- Bi2MgTiO6 (bismuth magnesium titanate) (R3): HSE06 hybrid DFT calculated energy gap 3.9 eV
- Cu16In7BO32 (C2): r2SCAN+U heat of formation -1.1 eV/atom
- CuCd2GaS4 (Cm): derived from HSE06, and from the study of doping limits (r2SCAN, against HSE06's band edges) energy span from the hole-doping limit to the electron-doping limit 0.62 eV
- Ac4InTe3 (Pm-3m): r2SCAN+rVV10 shear modulus of elasticity 27 GPa, tensile modulus 68 GPa
- Ca2MnSi2O7(201) slab (P-421m): r2SCAN meta-GGA (remark: perhaps lowered by a distortion) specific surface energy 1.0 J m⁻²
- Sr3Pd2 (R-3): r2SCAN meta-GGA heat of formation -0.5 eV/atom
- Sr15CaGe16O48 (Fm-3m): r2SCANh calculated energy gap 2.0 eV
- alpha-MoO3 (Pnma): DD-RSH-CAM with spin-orbit coupling calculated DD-RSH-CAM direct–fundamental gap difference Eg,dir − Eg 1.05 eV
- V2P4S13 (P-1): r2SCAN+rVV10 heat of formation -0.5 eV/atom
- LuNi2Ge2 (I4/mmm): r2SCAN meta-GGA density 9.43 g/cm³, E_hull (compound itself excluded from the hull) -27 meV per atom, cohesive energy 4.93 eV/atom, DOS(EF) 0.59 per eV per atom
- LuMoO4 (C2/c): r2SCAN meta-GGA density 7.91 g/cm³, E_hull (compound itself excluded from the hull) 12 meV per atom, cohesive energy 6.44 eV/atom
- SnTa2O6 (C2/c), Ta on Sn's site: r2SCAN, against HSE06's band edges deepest defect energy level (above the VBM or below the CBM, whichever is closer) 1.24 eV
- W7Mo24Zn (Fm-3m): r2SCAN meta-GGA heat of formation 0.0 eV/atom
- BTe (R-3m): rev-vdW-DF2 heat of formation 0.2 eV/atom
- TaN (P-62m), (11-20) surface: r2SCAN+rVV10 specific surface energy 3.2 J m⁻²
- Hf3Sn (I4/mmm), (100) surface: r2SCAN meta-GGA specific surface energy 1.7 J m⁻²